Crystal  Symmetry  Case  Theory  Remark  Result
Ti₂CO  I4₁/amd, No. 141  -  r2SCAN meta-GGA  -  volume 10.0 Å³/atom
FeNi15Sb4  P21/m  -  r2SCAN meta-GGA  -  bulk modulus 189 GPa
Fe₃₁IrPd₃₂  I4/mmm, No. 139  -  r2SCAN meta-GGA  -  shear modulus 71 GPa; Young's modulus 188 GPa
TlPaO₃  Pm3̄m, No. 221  -  r2SCAN meta-GGA  -  formation energy -2.96 eV/atom
SrV₄O₁₀  P1̄, No. 2  -  r2SCAN meta-GGA  the magnetic order is undecided  largest atomic moment 0.56 μB; magnetisation 0.12 T; lead of parallel spins over the best other order 0.0 meV per magnetic atom
Hf₂(CN₂)N₂  P3̄m1, No. 164  -  HSE06 hybrid DFT  -  calculated least direct gap 3.90 eV; calculated band gap with spin-orbit coupling 3.55 eV
Fe2Ir3  R-3m  dilute Zr solute  r2SCAN meta-GGA  -  heat of solution of Zr -1.35 eV; heat of solution of Zr at saturation 1.77 eV; change of volume by one atom of Zr 7.1 Å³
Si₂Se  Pmmn, No. 59  -  optB86b-vdW  -  mean surface energy of the equilibrium shape 0.51 J/m²; share of the equilibrium shape on its main form of face 53 %; flatness of the equilibrium shape 2.907; elongation of the equilibrium shape 1.35; sphericity of the equilibrium shape 0.74; formation energy of a 5 nm particle 0.051 eV per atom
stannite Cu₂CdSnSe₄  -  face: (0 0 1)  DFT (PBEsol)  -  share of the equilibrium shape on {001} 24.4 %
Ba₂NbVO₆  I4/mmm, No. 139  -  r2SCAN meta-GGA  -  volume 13.2 Å³/atom
Ti₃SiN  Cmcm, No. 63  -  revTPSS  -  volume 12.9 Å³/atom
TaNb2Te6  C2/m  -  optB86b-vdW  -  density 7.97 g/cm³; energy above competing phases 7 meV/atom; states at Fermi level 0.37 per eV per atom